{"compound": "orthorhombic WHfSi2 (tungsten hafnium silicide)", "space_group": "Imm2, #44", "method": "rMS-RPBEl", "density of states N(E) averaged over approximately E_F ± 0.2 eV [states/eV per atom]": 0.327, "average Fermi velocity [10⁵ m/s]": 5.674}
{"compound": "cubic YMnF6 (yttrium manganese fluoride)", "space_group": "Fm-3m, #225", "method": "r2SCAN+SOC", "density of states N(E) averaged over approximately E_F ± 0.2 eV [states/eV per atom]": 0.507, "largest local magnetic moment (spin contribution) [μB]": 3.753, "largest orbital moment magnitude on any atom [μB]": 0.020}
{"compound": "tetragonal PbCaO2S", "space_group": "P4mm, #99", "method": "AM05", "density of states N(E) averaged over approximately E_F ± 0.2 eV [states/eV per atom]": 0.193}
{"compound": "hexagonal Ti4Al3 intermetallic", "space_group": "P6/mmm, #191", "method": "DFT (PBEsol)", "density of states N(E) averaged over approximately E_F ± 0.2 eV [states/eV per atom]": 0.592, "modulus of rigidity (Hill average) [GPa]": 97.73, "E_VRH [GPa]": 231.6, "stiffness matrix element C11 [GPa]": 265.8, "stiffness matrix element C12 [GPa]": 45.15, "stiffness matrix element C13 [GPa]": 61.21}